Calculated properties

Within rev-vdW-DF2, dissociation of adsorbed Si$_2$Cl$_6$ into adsorbed SiCl$_2$SiCl$_3$ and adsorbed Cl on Ni-terminated δ-Ni$_2$Si(100), axes ordered b < a < c, at a CH$_2$CHCH$_2$ precoverage of 1.9 nm⁻² (cell cross-section 1.05 nm^2) (remark: this method missed its lab check on clean surfaces' barriers; the saddle is mainly another motion than the bond's breaking) is found to have a barrier height from the adsorbed reactant to the transition state of 0.25 eV. PtCl2(CO)2 + H2S → PtH(SH)Cl2(CO)2 (gas phase, oxidative addition) was studied in PW6B95-D3(BJ)//ωB97X-D3(BJ) (remark: the same calculation in ωB97M-V missed its lab check on transition metals' reaction enthalpies), where its molar reaction enthalpy Δ$_r$H at T = 298 K equals 109.8 kJ mol⁻¹. Within r²SCAN+rVV10, an α-In2Se3-type monolayer of AlInSeTe2 (Te-Al-Se-In-Te from the bottom) (the polar form is the one with its fourfold metal below, lowest form kept from a search in a 1×1 cell, on the polar form's lattice, space group P3m1) (remark: not checked against measurements; only roughly relaxed, and may have returned to the polar or another known form) is found to have a relative energy with respect to the polar structure of 10.00 meV per 5-atom cell, a magnitude of the vacuum-level offset between its two sides of 1.13 V and a thickness measured from the bottom atomic plane to the top atomic plane of 6.70 angstrom. Al(CH$_3$)$_3$Br on Al-terminated D0₂₃-ZrAl$_3$(110) was studied in rev-vdW-DF2, where its nearest-neighbour Br_ads–Al_surf distance equals 2.59 angstrom, its adsorbate Al–Br bond length equals 2.82 angstrom and its length of the longest Al-C bond within the adsorbed species equals 1.99 angstrom. A vacancy of N in BN in F-43m (net spin 1 μB at charge +2 and 0 μB at charge +1) was studied in r2SCAN meta-GGA, where its offset ΔQ of the potential energy curve minima for charge states +2 and +1 equals 0.98 amu^½ Å and its largest atomic displacement between the +2 and +1 charge states equals 0.14 angstrom. a shorted capacitor of wurtzite ZnO (0001) between Ni(111) electrodes (8 cation planes thick, fcc Ni strained to fit the film, abrupt single-domain model) was studied in r²SCAN+rVV10 (remark: not checked against measurements; a band edge is near the Fermi level in r2SCAN+rVV10, so carriers may spill into the film), where its out-of-plane electric field in the film (negative when opposite to the polarization) equals 4.6 MV/cm. Within LAK on r²SCAN geometries, an O atom (bonded to 1 In and 2 Ga; 2.73 Å from the defect) at an O vacancy with one H 3.4 Å away (charge -1; as H on metal; the missing O was bonded to 2 In, 1 Ga and 1 Zn; the metals nearest to the vacant site are In at 1.9 Å, In at 1.9 Å, In at 2.5 Å, Zn at 2.5 Å and Ga at 3.3 Å) in amorphous mixed oxide of indium, gallium and zinc in the atomic proportions 3:1:1 (remark: such values missed their lab check; a learned potential made the glass; metals trap two of the electrons, and in HSE06 such forms are almost never as stable as charge +1) is found to have a ¹⁷O quadrupole coupling constant (C_Q) of 4.66 MHz. Within HSE06 ΔSCF on r²SCAN+rVV10 geometries, a surface Ga atom (bonded to 3 N, and to Cl of the adsorbate; 0.1 Å below the adsorbate-free surface's top heavy atom; one of 2 alike) beside intact adsorbed TiCl4 on bare GaN(10-10) (coverage 1.01 per nm²) (remark: its lab check passed, but had no case like this; partly dissociated, with a bond stretched by over 18%; its calibration, in a metal, may not carry over) is found to have a Ga 2p3/2 binding energy (referenced to the vacuum level of the adsorbate-free surface, calibrated to one measured line) of 1122.56 eV. Within HSE06 hybrid DFT, the point defect Zr$_{Al}$ in Al1 N1 (charge 0, spin 1/2, about Cs symmetry, nucleus: Al with 4 N at 1.85 to 1.90 Å, 3.25 Å from the atom with the most spin, mean of 2 alike) (remark: the isotropic part lacks core polarization) is found to have an aluminum-27 A-tensor principal value closest to zero of 4.05 MHz, an intermediate-magnitude principal value of the ²⁷Al hyperfine tensor of 5.11 MHz and a largest-magnitude principal value of the ²⁷Al hyperfine tensor of 6.77 MHz. An O atom (bonded to C; one of 2 alike) of intact adsorbed CoCp(CO)2 on bare Ge(100), with buckled dimers (p(2×2)) (coverage 0.78 per nm²) was studied in r²SCAN on r²SCAN+rVV10 geometries, where its Bader effective charge of oxygen in the ground state equals -1.14 e. substitutional F on the O site in amorphous In-Zn-O (In:Zn = 1:5) was studied in HSE06 (relaxed in HSE06) (remark: a learned potential made the glass; not checked against measurements; some of its traps are shallow in r2SCAN, and may ionise in a larger cell), where its standard deviation of the (+1/-1) charge transition level over sites equals 0.32 eV. The point defect Hf$_{Pb}$ in galena (PbS) in Fm$\bar{3}$m was studied in HSE06 hybrid DFT (remark: a further charge may be stable; this method missed its lab check), where its highest thermodynamically stable charge state equals 2 e and its lowest stable defect charge state equals 0.00 e. Within r2SCAN meta-GGA, wurtzite CdSe (P63mc) with Ga on 6.25% of the Cd sites (1.1×10²¹ cm⁻³) (periodic array of neutral dopants, at the undoped r2SCAN+rVV10 lattice, no spin-orbit coupling) (remark: the same calculation in HSE06 missed its lab check; the Fermi level is uncertain) is found to have an E$_F$ relative to the VB edge of 2.282 eV and a blue shift of the absorption edge of 1.217 eV. Within r²SCAN-D4/SMD//B3LYP-D4, OH⁻-mediated Zn–Se bond scission in the ZnSe model cluster Zn(OH)(H$_2$O)$_2$-SeH in water (3 additional explicit water molecules, 1 M etchant, hydrolysis) (remark: this method missed its lab check; includes the metal's uptake of water; the metal may hold too few waters) is found to have a Gibbs energy change ΔG for forming the prereaction complex from the separated reactants at 25 °C of -39.6 kJ mol⁻¹, a Gibbs energy at 25 °C of the activated complex (forming Zn···O, breaking Zn···Se) minus that of the isolated reactants of 5.1 kJ mol⁻¹ and a Gibbs free energy of the product complex relative to the separated reactants at 25 °C of -3.4 kJ mol⁻¹. Within binary-encounter-Bethe (BEB) theory on G0W0 levels//ωB97X-D3(BJ), gaseous WO2I2 (name: diiododioxotungsten) (remark: not checked against measurements) is found to have a peak electron-impact total ionization cross section (TICS) of 17.2 Å² and an E(σ$_{max}$) for electron-impact ionization of 68 eV. Within r2SCAN meta-GGA, antipolar orthorhombic (Pbca) HfO2 with Mg on 6.25% of the cation sites and compensating vacancies on 3.12% of the O sites (clamped to the polar phase's (111) plane at -2% biaxial strain, in its own lowest orientation, one quasi-random Hf30Mg2O62 cell) (remark: not checked against measurements) is found to have a smallest of the three pseudocubic lattice parameters of 4.988 angstrom, an intermediate pseudocubic lattice constant of 5.054 angstrom and a largest pseudocubic lattice parameter of 5.169 angstrom. SiH$_3$CH$_3$* → CH$_3$* + SiH$_3$* on Si/NiSi$_2$(111) (Si-terminated substrate, 15.6 added Si/nm²) (cell cross-section 1.15 nm^2) was studied in harmonic transition-state theory on optB88-vdW//rev-vdW-DF2 (remark: the same calculation in rev-vdW-DF2 missed its lab check on clean surfaces' barriers), where its log10 of the rate constant of the forward reaction in s⁻¹ at 200 °C equals -7.4, its log10 of the rate constant of the forward reaction in s⁻¹ at 300 °C equals -4.1, its log10 of the rate constant of the forward reaction in s⁻¹ at 400 °C equals -1.8 and its log10 of the reactive sticking probability at 300 °C equals -16.3. The point defect Ba$_{C}$ in 3C-SiC in F$\bar{4}$3m (q = +4) was studied in PBEsol (partly with r²SCAN force constants) + T-matrix (remark: not checked against measurements; the defect's scattering is probably a little low; a charged defect's resonance can depend on the cell's size; from a small supercell, whose images affect the defect strongly), where its minimum resonant phonon-scattering frequency, sharp or broad, from the phase shifts δ(ω) equals 2.0 THz. Within r²SCAN+rVV10, a substrate-free ZrO$_2$ film 6 cation layers thick, cut parallel to the (010) plane of the monoclinic P21/c crystal (2 H$_2$O adsorbed on each surface per 27 Å² cell) (remark: not checked against measurements) is found to have an average nearest-neighbour bond length in cation plane 1 counted inwards from the surface (mean of upper and lower faces) of 2.145 angstrom, an average nearest-neighbour bond length in cation plane 2 counted inwards from the surface (mean of upper and lower faces) of 2.146 angstrom and an average nearest-neighbour bond length in cation plane 3 counted inwards from the surface (mean of upper and lower faces) of 2.144 angstrom. Within r2SCAN meta-GGA, InP (F-43m) with Pb on 6.25% of the In sites (1.2×10²¹ cm⁻³) (periodic array of neutral dopants, at the undoped r2SCAN+rVV10 lattice, no spin-orbit coupling) (remark: not checked against measurements; its carriers are neither clearly free nor bound) is found to have a spin magnetic moment per dopant atom of 0.88 Bohr magnetons, a magnetic moment of the lead atom of 0.13 Bohr magnetons and a magnetic moment on the atoms neighboring Pb of 0.38 Bohr magnetons. aqueous Zr-O scission with H$_3$PO$_4$ as the etching species (Zr(OH)$_3$-OZr(OH)$_3$ cluster for ZrO$_2$) (3 additional explicit H₂O, etchant at 1 mol L⁻¹, path starting with binding of the new group at the metal center) was studied in ωB97M-V/C-PCM//B3LYP-D4 (remark: this method missed its lab check; the change with temperature is unreliable; the metal has fewer neighbors than in many solids, so may react far more easily than its film; the metal may hold too few waters; ωB97M-V's barriers on metals are below measured ones; forms with a further bridge, which can be much lower, were left out), where its log10 of the reaction rate per bond in 1/s from the Eyring equation at 80 °C with 1 M etchant equals 4.2 and its log10 of the reaction rate per bond in 1/s from the Eyring equation at 160 °C with 1 M etchant equals 5.6. The P$_{Si}$–Ge$_{Si}$ center in beta-Si$_3$N$_4$ (spin-polarized, total moment 1 μB at charge state 0 and 0 μB at charge state -1, not the lowest-energy structure but a metastable one at charge state 0) was studied in r2SCAN meta-GGA (remark: one charge is never the lowest (negative U); it has rearranged away from the named sites), where its offset ΔQ of the potential energy curve minima for charge states 0 and -1 equals 8.59 amu^½ Å and its largest atomic displacement between the 0 and -1 charge states equals 1.41 angstrom. the reaction Ta(HN(CH3)2)(N(CH3)2)3N* → Ta(N(CH3)2)3N* + HN(CH3)2* on N-terminated ε-TaN(10-11) was studied in rev-vdW-DF2 (remark: this method missed its lab check), where its barrier height from the adsorbed reactant to the transition state equals 0.22 eV. the aqueous cleavage of the Si-C bond of SiF3-CH2SiH3 (a cluster model of SiC or SiCO) by water (helped by NH3) (3 additional explicit water molecules, 1 M etchant, associative mechanism) was studied in PBE0-D3(BJ)/SMD//B3LYP-D4 (remark: this method missed its lab check), where its Gibbs energy of activation at 25 °C taken as the largest increase from the reactants or any preceding minimum equals 130.5 kJ mol⁻¹ and its log10 of the reaction rate per bond in 1/s from the Eyring equation at 25 °C with 1 M etchant equals -10.1. Within RPBE, CoAl in Pm-3m (in compression along [110], other stresses relaxed) is found to have a true compressive stress at 12% compression of 25.0 GPa, a true compressive stress at 13% compression of 24.9 GPa and a true compressive stress at 14% compression of 24.1 GPa. The ligand transfer F* + Al(C2H5)3 → C2H5* + AlF(C2H5)2, which hands C2H5 to a top Al atom (originally bonded to 2 O and 2 F) on fluorinated α-Al$_2$O$_3$(0001), θ(F) = 10.2 nm⁻² (1.37 nm^2 surface supercell) was studied in r²SCAN+rVV10 (remark: not checked against measurements; the starting site has a lower form), where its E$_{ads}$ before reaction (negative = bound) equals -1.54 eV, its reaction energy ΔE = E(separated products) − E(separated reactants) equals -0.50 eV, its energy of the adsorbed products relative to the separated reactants, before desorption equals -1.77 eV and its E$_{des}$ of the gaseous product equals 1.27 eV. Within PBEsol on r²SCAN+rVV10 geometries, a free-standing (100) film of 4 cation layers cut from polar orthorhombic (Pca21) Hf0.5Zr0.5O2 (polar axis c, Hf and Zr in alternate planes, with 2 H2O taken up on each face per 26 Å² cell) (remark: the same calculation in r2SCAN+rVV10 missed its lab check) is found to have a specific surface energy (mean of both faces, relative to the crystal and free H2O at 0 K) of -0.18 J/m². Within r2SCAN meta-GGA, an O atom (bonded to 2 In and 1 Ga; 2.17 Å from the defect) at interstitial H (charge +1; as a hydroxyl; nearest metals Ga at 2.4 Å, Ga at 2.5 Å, In at 3.0 Å, Ga at 3.2 Å and Ga at 3.3 Å) in a-InGaO (In:Ga = 1:2) (remark: not checked against measurements; a learned potential made the glass; includes a lasting rearrangement of the glass; without the cell's charged background, about 0.2 eV higher per unit of positive charge; with the core hole its sign may differ) is found to have an initial-state chemical shift of the O 1s binding energy from its mean in the defect-free film of 0.18 eV and a ΔE$_B$(O 1s, initial state) with respect to the same site in the defect-free cell of 0.33 eV. The point defect W$_{Hf}$ in ferroelectric orthorhombic HfO$_2$ (charge +1, spin 1/2, about C1 symmetry, nucleus: Hf with 7 O at 2.02 to 2.24 Å, 3.39 Å from the atom with the most spin) was studied in DD-PBE0 on HSE06 geometries (remark: the electron may be partly the host's own), where its N↑ − N↓ in the atom's Voronoi cell equals 0.005 electrons. Mo((CH$_3$)$_3$CN)2Cl$_2$* → Mo((CH$_3$)$_3$CN)Cl$_2$* + (CH$_3$)$_3$CN* on Mo(110) with 11.4 H nm⁻² preadsorbed (cell cross-section 1.75 nm^2) was studied in r²SCAN+rVV10//rev-vdW-DF2 (remark: the same calculation in rev-vdW-DF2 missed its lab check on clean surfaces' barriers), where its barrier height from the adsorbed reactant to the transition state equals 0.65 eV, its saddle-point energy with respect to the gaseous reactant equals -4.16 eV and its transition-state destabilization relative to the clean surface, both energies referenced to the gas (positive = less stable) equals 1.50 eV. Within DFT-LDA, rock-salt AlN co-doped with 25 at.% Be and 25 at.% Sn (cation basis) (relaxed lattice parameters and positions (zero stress), one Al$_{24}$Be$_{12}$Sn$_{12}$N$_{48}$ SQS, no configurational averaging) (remark: not checked against measurements) is found to have a unit-cell parameter a of 4.184 angstrom. Within HSE06 hybrid DFT, an added O atom (bonded to 4 Ga at 2.03 to 2.06 Å; 1.6 Å into the GaN from the interface at the Ga face (0001) of GaN) at an N vacancy with added O (charge +1; 1.6 Å into the GaN from the interface at the Ga face (0001) of GaN) in a stack of Al$_{0.25}$Ga$_{0.75}$N grown pseudomorphically on GaN(0001) (remark: one small model of the interface; the alloy is an ordered stand-in) is found to have an IAO atomic charge of oxygen in the electronic ground state of -0.70 e.